Simulation summary

compound & space group & system & method & remark & summed spin population Σρ(F) [electrons] & summed spin population Σρ(O) [electrons] & summed spin population Σρ(Si) [electrons] \\
\hline
alpha-quartz SiO2 & P3221 & interstitial F next to interstitial F, charge -1, spin 1/2, about C1 symmetry & PBEsol on HSE06 geometries & this charge is never the stable one; HSE06, which gave the structure, may spread the hole too far & 0.03 & 0.96 & 0.00 \\